{"formula": "single gas-phase pair of neutral N and Zr atoms", "case": "zero of energy at infinitely separated atoms, lowest electronic state obtained", "xc": "scalar-relativistic MP2", "remark": "not checked against measurements", "interaction energy (1.4 Å apart) [eV]": -3.476, "interaction energy (1.5 Å apart) [eV]": -5.629}
{"formula": "single gas-phase pair of neutral Te atoms", "case": "zero of energy at infinitely separated atoms, lowest electronic state obtained", "xc": "scalar-relativistic Hartree-Fock", "remark": "not checked against measurements", "interaction energy (0.35 Å apart) [eV]": 9794.1, "interaction energy (0.4 Å apart) [eV]": 6879.2, "interaction energy (0.45 Å apart) [eV]": 4984.5, "interaction energy (0.5 Å apart) [eV]": 3694.9, "interaction energy (0.6 Å apart) [eV]": 2094.7, "interaction energy (0.7 Å apart) [eV]": 1244.5}
{"formula": "single gas-phase pair of neutral O and Ta atoms", "case": "zero of energy at infinitely separated atoms, lowest electronic state obtained", "xc": "scalar-relativistic LDA", "remark": "not checked against measurements", "interaction energy (0.2 Å apart) [eV]": 9163.8, "interaction energy (0.25 Å apart) [eV]": 5595.0, "interaction energy (0.3 Å apart) [eV]": 3627.6, "interaction energy (0.35 Å apart) [eV]": 2418.9, "interaction energy (0.4 Å apart) [eV]": 1659.2, "interaction energy (0.45 Å apart) [eV]": 1172.8}
{"formula": "single gas-phase pair of neutral V and Ag atoms", "case": "zero of energy at infinitely separated atoms, lowest electronic state obtained", "xc": "scalar-relativistic r²SCAN", "remark": "not checked against measurements", "interaction energy (0.25 Å apart) [eV]": 11028.8, "interaction energy (0.3 Å apart) [eV]": 7167.3, "interaction energy (0.35 Å apart) [eV]": 4815.6, "interaction energy (0.4 Å apart) [eV]": 3365.2, "interaction energy (0.45 Å apart) [eV]": 2421.2, "interaction energy (0.5 Å apart) [eV]": 1789.6}
{"formula": "an isolated pair of neutral H and K atoms", "case": "lowest electronic state found, relative to the separate atoms", "xc": "scalar-relativistic MP2", "remark": "not checked against measurements", "interaction energy (0.7 Å apart) [eV]": 27.09, "interaction energy (0.8 Å apart) [eV]": 18.07, "interaction energy (0.9 Å apart) [eV]": 12.75, "interaction energy (1 Å apart) [eV]": 8.864, "interaction energy (1.1 Å apart) [eV]": 6.162, "interaction energy (1.2 Å apart) [eV]": 4.150}
{"formula": "single gas-phase pair of neutral Cl and Y atoms", "case": "zero of energy at infinitely separated atoms, lowest electronic state obtained", "xc": "scalar-relativistic Hartree-Fock", "remark": "not checked against measurements", "interaction energy (1.1 Å apart) [eV]": 87.25, "interaction energy (1.2 Å apart) [eV]": 59.69, "interaction energy (1.3 Å apart) [eV]": 41.06, "interaction energy (1.4 Å apart) [eV]": 27.14, "interaction energy (1.5 Å apart) [eV]": 17.38, "interaction energy (1.6 Å apart) [eV]": 10.47}
{"formula": "single gas-phase pair of neutral Ne and Ru atoms", "case": "zero of energy at infinitely separated atoms, lowest electronic state obtained", "xc": "scalar-relativistic Hartree-Fock", "remark": "not checked against measurements", "interaction energy (3 Å apart) [eV]": 0.113}
{"formula": "an isolated pair of neutral C and Mg atoms", "case": "lowest electronic state found, relative to the separate atoms", "xc": "scalar-relativistic Hartree-Fock", "remark": "not checked against measurements", "interaction energy (0.07 Å apart) [eV]": 9413.2, "interaction energy (0.1 Å apart) [eV]": 5606.5, "interaction energy (0.125 Å apart) [eV]": 3936.6, "interaction energy (0.15 Å apart) [eV]": 2899.6, "interaction energy (0.2 Å apart) [eV]": 1753.7, "interaction energy (0.25 Å apart) [eV]": 1169.8}
{"formula": "single gas-phase pair of neutral Co and Ru atoms", "case": "zero of energy at infinitely separated atoms, lowest electronic state obtained", "xc": "scalar-relativistic LDA", "remark": "not checked against measurements", "interaction energy (1.3 Å apart) [eV]": 16.42, "interaction energy (1.4 Å apart) [eV]": 7.254, "interaction energy (1.5 Å apart) [eV]": 1.931, "interaction energy (1.6 Å apart) [eV]": -1.197, "interaction energy (1.8 Å apart) [eV]": -4.307, "interaction energy (2 Å apart) [eV]": -5.054}
{"formula": "an isolated pair of neutral Cd and Re atoms", "case": "lowest electronic state found, relative to the separate atoms", "xc": "scalar-relativistic Hartree-Fock", "remark": "not checked against measurements", "interaction energy (0.9 Å apart) [eV]": 435.4, "interaction energy (1 Å apart) [eV]": 271.6}
{"formula": "single gas-phase pair of neutral O and Ag atoms", "case": "zero of energy at infinitely separated atoms, lowest electronic state obtained", "xc": "scalar-relativistic Hartree-Fock", "remark": "not checked against measurements", "interaction energy (1.8 Å apart) [eV]": 0.506}
{"formula": "an isolated pair of neutral He and Ba atoms", "case": "lowest electronic state found, relative to the separate atoms", "xc": "scalar-relativistic CCSD(T)", "remark": "not checked against measurements", "interaction energy (2.4 Å apart) [eV]": 0.494, "interaction energy (2.6 Å apart) [eV]": 0.355, "interaction energy (2.8 Å apart) [eV]": 0.269, "interaction energy (3 Å apart) [eV]": 0.207, "interaction energy (3.25 Å apart) [eV]": 0.147, "interaction energy (3.5 Å apart) [eV]": 0.101}
{"formula": "single gas-phase pair of neutral V and Rb atoms", "case": "zero of energy at infinitely separated atoms, lowest electronic state obtained", "xc": "scalar-relativistic LDA", "remark": "not checked against measurements", "interaction energy (2 Å apart) [eV]": 1.123, "interaction energy (2.2 Å apart) [eV]": 0.205, "interaction energy (2.4 Å apart) [eV]": -0.326, "interaction energy (2.6 Å apart) [eV]": -0.726, "interaction energy (2.8 Å apart) [eV]": -0.951}
{"formula": "an isolated pair of neutral Mg and Ca atoms", "case": "lowest electronic state found, relative to the separate atoms", "xc": "scalar-relativistic PBE0", "remark": "not checked against measurements", "interaction energy (1.5 Å apart) [eV]": 13.22, "interaction energy (1.6 Å apart) [eV]": 10.01, "interaction energy (1.8 Å apart) [eV]": 6.229, "interaction energy (2 Å apart) [eV]": 4.188, "interaction energy (2.2 Å apart) [eV]": 2.795, "interaction energy (2.4 Å apart) [eV]": 1.802}
{"formula": "single gas-phase pair of neutral Mn and I atoms", "case": "zero of energy at infinitely separated atoms, lowest electronic state obtained", "xc": "scalar-relativistic CCSD(T)", "remark": "not checked against measurements", "interaction energy (1.1 Å apart) [eV]": 112.8, "interaction energy (1.2 Å apart) [eV]": 74.80, "interaction energy (1.3 Å apart) [eV]": 49.95, "interaction energy (1.4 Å apart) [eV]": 32.86, "interaction energy (1.5 Å apart) [eV]": 21.35, "interaction energy (1.6 Å apart) [eV]": 13.63}
{"formula": "single gas-phase pair of neutral He and S atoms", "case": "zero of energy at infinitely separated atoms, lowest electronic state obtained", "xc": "scalar-relativistic ωB97M-V", "remark": "not checked against measurements", "interaction energy (0.25 Å apart) [eV]": 536.5, "interaction energy (0.3 Å apart) [eV]": 383.0, "interaction energy (0.35 Å apart) [eV]": 281.2, "interaction energy (0.4 Å apart) [eV]": 208.2, "interaction energy (0.45 Å apart) [eV]": 154.4, "interaction energy (0.5 Å apart) [eV]": 114.7}
{"formula": "single gas-phase pair of neutral Ca and I atoms", "case": "zero of energy at infinitely separated atoms, lowest electronic state obtained", "xc": "scalar-relativistic r²SCAN", "remark": "not checked against measurements", "interaction energy (1.2 Å apart) [eV]": 88.46, "interaction energy (1.3 Å apart) [eV]": 61.68, "interaction energy (1.4 Å apart) [eV]": 43.46, "interaction energy (1.5 Å apart) [eV]": 30.63, "interaction energy (1.6 Å apart) [eV]": 21.21, "interaction energy (1.8 Å apart) [eV]": 9.130}
{"formula": "single gas-phase pair of neutral N and Pb atoms", "case": "zero of energy at infinitely separated atoms, lowest electronic state obtained", "xc": "scalar-relativistic CCSD(T)", "remark": "not checked against measurements", "interaction energy (0.7 Å apart) [eV]": 303.5}
{"formula": "single gas-phase pair of neutral H and Ba atoms", "case": "zero of energy at infinitely separated atoms, lowest electronic state obtained", "xc": "scalar-relativistic MP2", "remark": "not checked against measurements; less sure, as one determinant describes the pair poorly", "interaction energy (0.15 Å apart) [eV]": 1921.3, "interaction energy (0.25 Å apart) [eV]": 746.8, "interaction energy (0.3 Å apart) [eV]": 503.6}
{"formula": "single gas-phase pair of neutral Re and Hg atoms", "case": "zero of energy at infinitely separated atoms, lowest electronic state obtained", "xc": "scalar-relativistic CCSD(T)", "remark": "not checked against measurements; lacks spin-orbit coupling, which matters here; less sure, as one determinant describes the pair poorly", "interaction energy (1.6 Å apart) [eV]": 28.68, "interaction energy (1.8 Å apart) [eV]": 13.57}
{"formula": "an isolated pair of neutral He and Ag atoms", "case": "lowest electronic state found, relative to the separate atoms", "xc": "scalar-relativistic CCSD(T)", "remark": "not checked against measurements", "interaction energy (0.07 Å apart) [eV]": 10980.4, "interaction energy (0.1 Å apart) [eV]": 6374.4, "interaction energy (0.125 Å apart) [eV]": 4395.7, "interaction energy (0.15 Å apart) [eV]": 3188.6, "interaction energy (0.2 Å apart) [eV]": 1880.7, "interaction energy (0.25 Å apart) [eV]": 1222.7}
{"formula": "single gas-phase pair of neutral F and Sr atoms", "case": "zero of energy at infinitely separated atoms, lowest electronic state obtained", "xc": "scalar-relativistic MP2", "remark": "not checked against measurements", "interaction energy (1.6 Å apart) [eV]": -2.175, "interaction energy (1.8 Å apart) [eV]": -4.853}
{"formula": "an isolated pair of neutral Ni and Te atoms", "case": "lowest electronic state found, relative to the separate atoms", "xc": "scalar-relativistic r²SCAN", "remark": "not checked against measurements", "interaction energy (0.7 Å apart) [eV]": 670.8, "interaction energy (0.8 Å apart) [eV]": 410.8, "interaction energy (0.9 Å apart) [eV]": 255.4, "interaction energy (1 Å apart) [eV]": 156.4, "interaction energy (1.1 Å apart) [eV]": 96.00, "interaction energy (1.2 Å apart) [eV]": 59.94}
{"formula": "single gas-phase pair of neutral N and As atoms", "case": "zero of energy at infinitely separated atoms, lowest electronic state obtained", "xc": "scalar-relativistic MP2", "remark": "not checked against measurements", "interaction energy (1 Å apart) [eV]": 31.63, "interaction energy (1.1 Å apart) [eV]": 15.18, "interaction energy (1.2 Å apart) [eV]": 5.312, "interaction energy (1.3 Å apart) [eV]": -0.353, "interaction energy (1.4 Å apart) [eV]": -3.407, "interaction energy (1.5 Å apart) [eV]": -4.872}